Formula, Space group, Method, G [GPa], Young's modulus [GPa], Transverse contraction ratio, Mass per unit volume [g/cc], Incompressibility K [GPa], Universal anisotropy factor AU
NiCu3, I4/mmm, DFT-r2SCAN, 64.0, 172, 0.34, 9.30, 180, 2.0
B1 Ga1 O4 Pb1, "Pnma, #62", DFT-r2SCAN, 40.9, 104, 0.28, 6.79, 66.1, 4.1
ScTiNi4Al2, P4/mmm, DFT-r2SCAN, 72.0, 188, 0.30, 6.08, 159, 0.47
Al1 Hf1 Ni1, "P-62m, #189", DFT-r2SCAN, 84.3, 215, 0.27, 9.48, 158, 1.1
Ge1 Si1 Ti2, "P2_1/m, #11", DFT-r2SCAN, 91.6, 227, 0.24, 5.32, 145, 0.39
Mo2 Ta6 Ti1, "C2/m, #12", DFT-r2SCAN, 70.4, 189, 0.34, 14.1, 199, 0.23
Nb6 Sn6 Tb1, "P6/mmm, #191", DFT-r2SCAN, 81.6, 201, 0.23, 8.53, 125, 0.03
La1 P2 Zn2, "P-3m1, #164", DFT-r2SCAN, 39.3, 102, 0.30, 5.49, 82.0, 0.78
Ca3RuC4, C2/m, DFT-r2SCAN, 30.4, 80.3, 0.32, 3.52, 72.5, 5.4
MoMn2Ni9, P4/mmm, DFT-r2SCAN, 104, 266, 0.28, 8.95, 206, 0.77
SrPdPtGa5, Imm2, DFT-r2SCAN, 39.4, 102, 0.29, 8.13, 81.5, 0.17
Pr3 Tl1, "Pm-3m, #221", DFT-r2SCAN, 23.0, 58.2, 0.26, 8.19, 41.1, 0.13
Al1 Ga1 Ni1 Ru1, "Pmmm, #47", DFT-r2SCAN, 110, 280, 0.27, 8.44, 204, 0.20
Cu11Sb3, Amm2, DFT-r2SCAN, 37.7, 102, 0.36, 9.03, 116, 0.60
Al1 Co2 Si1, "P4/mmm, #123", DFT-r2SCAN, 125, 315, 0.26, 6.64, 219, 0.26
Au1 Pd2 Pt4, "C2/m, #12", DFT-r2SCAN, 49.5, 138, 0.40, 18.3, 227, 0.69